Calculated properties

rSCAN run on Zr2GeBiTe2 (P-4m2, #115) finished: density of states within about 0.2 eV of the Fermi level = 0.327 states/eV per atom
AM05 run on lithium copper bromide Li4CuBr5 (R3m, #160), +2% uniaxial strain along [11-20], other dimensions held finished: hole mass (harmonic mean over directions) = 1.363 m_e
DFT-LDA run on Nb-Mn compound Nb5Mn (Cmmm, #65) finished: density of states within about 0.2 eV of the Fermi level = 0.981 states/eV per atom
AM05 run on Ca2B2SiO7 (P-421m) finished: theoretical band gap = 5.91 eV
MACE-MPA-0 (machine-learned potential) run on Cu2CdSnSeTe3 (Cm) finished: lowest optical phonon at the zone centre (negative if imaginary) = 44.16 cm⁻¹
r2SCAN meta-GGA run on cesium magnesium germanide Cs2MgGe (Cmcm, #63), on the lattice of Cs2MgPb finished: shear modulus (Hill average) = 2.69 GPa, Young's modulus (Hill average) = 6.93 GPa, Poisson's ratio (Hill average) = 0.288, longitudinal speed of sound in a polycrystal = 1.715 km/s, transverse speed of sound in a polycrystal = 0.935 km/s
RPA@PBEsol run on Cr-Ru compound CrRu3 (Pm-3m, #221) (remark: doubtful: it includes the strain energy of another functional's geometry) finished: formation energy = 0.09 eV per atom
HSE06 hybrid DFT run on D022 vanadium trialuminide (I4/mmm, #139), -1% biaxial strain in the (110) plane finished: theoretical band gap = 0.00 eV
HSE06 hybrid DFT run on indium bismuth telluride In2BiTe (R-3m, #166) finished: theoretical band gap = 0.00 eV
HSE06 hybrid DFT run on CaSrSTe (R3m, #160) finished: theoretical band gap = 2.32 eV
r2SCAN meta-GGA run on Ca-Mg-Ag-Al compound Ca2MgAg4Al3 (P-4m2, #115), on the lattice of Ca2MgAg4Ga3 finished: density of states within about 0.2 eV of the Fermi level = 0.446 states/eV per atom
MACE-MPA-0 (machine-learned potential) run on barium magnesium silver phosphide BaMgAg5P2 (P4/mmm, #123) finished: shear modulus (Hill average) = 31.91 GPa, Young's modulus (Hill average) = 82.56 GPa, elastic constant C11 = 106.6 GPa, elastic constant C12 = 45.21 GPa, elastic constant C13 = 49.08 GPa, elastic constant C33 = 100.7 GPa